First-principles data

crystal & case & theory & remark & result \\
\hline
Si0.5Ge0.5(100), with OH on each dimer's Si and H on its Ge, on alternate sides of the row & etch step (*GeH)(*Si)2Si(OH) + HF(g) + HF(g) → (*GeH)(*Si)2SiF + HF(g) + H2O(g) (HF replacing OH, with a second HF as the proton's relay), at the Si that starts bonded to O at 1.66, Si at 2.35, Si at 2.36 and Ge at 2.47 Å, whose 1.66 Å bond breaks, 1.22 nm² cell & r2SCAN+rVV10 & one random arrangement of the alloy & equilibrium length of the product's new Si-F bond 1.62 Å \\
amorphous SiO2 surface with 1.4 free OH/nm² & etch step (*O)2SiF2 + HF(g) + H2O(g) → (*O)SiF3 + *OH + H2O(g) (HF breaking the Si-O back bond, with H2O as the proton's relay; once the site has reacted with 1 HF), Si center, neighbors before reaction F (1.58 Å), F (1.58 Å), O (1.59 Å) and O (1.61 Å), scission of the 1.61 Å bond, 1.45 nm² cell & r2SCAN+rVV10 & one patch of a glass that a learned potential made; one site of one small amorphous model; other bonds change too; the surface is metastable, as it has a lower form & equilibrium length of the product's new Si-F bond 1.56 Å; equilibrium length of the product's new O-H bond 0.97 Å \\